Computed values

## RhNi5Cu6 (space group P2/m, no. 10)
DFT-PBEsol results
magnetization M: 0.09 μB/atom

## V2FePt5 (space group Cmmm, no. 65)
SCAN+rVV10 results
remark: doubtful
magnetization M: 0.13 μB/atom

## HfTiNbN3(11-20) slab (space group P3m1, no. 156), t_film = 6.2 Å
DFT-PBEsol results
DOS within ~0.2 eV of E_F: 0.535 states/eV per atom

## Au4Cu4In(100) slab (space group I4/m, no. 87), t_film = 4.0 Å
DFT-PBEsol results
remark: doubtful
DOS within ~0.2 eV of E_F: 0.351 states/eV per atom

## LaYAgAl (space group P4mm, no. 99)
SevenNet-0 (machine-learned potential) results
lowest q = 0 optical phonon frequency ν_opt (minus sign if imaginary): 57.78 cm-1

## Sr3Ga3Al2 (space group P2_1/m, no. 11), neutral Sr self-interstitial, 32-atom supercell, referenced to the pure elements
DFT-r2SCAN results
energy of formation: 2.73 eV

## La2Pt3AgSn4 (space group P-4m2, no. 115), neutral vacant Pt site (5-fold site), 30-atom supercell, referenced to the pure elements
OFR2 results
remark: doubtful: it includes the strain energy of another functional's geometry
energy of formation: 1.99 eV

## FeAs4 (space group C2/m, no. 12)
DFT-HSE06 results
calculated widest gap in the density of states around E_F: 0.702 eV
calculated gap between the highest occupied and lowest unoccupied levels: 0.702 eV

## Ag3Au5Ga6 (space group Amm2, no. 38)
DFT-PBEsol results
remark: doubtful: the cell and its end members may not have kept one structure
mixing energy relative to Ag4Ga3 and Au4Ga3 in the I4mm structure: -29.59 meV/atom

## Ca3La2(11-20) slab (space group R-3m, no. 166), t_film = 7.5 Å
BEEF-vdW results
remark: doubtful: it includes the strain energy of another functional's geometry
surface formation energy: 0.70 J/m^2

## La3YGa4 (space group P4/mmm, no. 123), neutral Ga-on-La antisite (8-fold site), simulation box of 32 atoms
DFT-r2SCAN results
mean outward NN displacement Δr around the defect: -0.332 Å
maximum host-atom displacement: 0.332 Å

## RbCaCO3F (space group P-6m2, no. 187)
DFT-PBEsol results
CBM effective mass: 0.56 m₀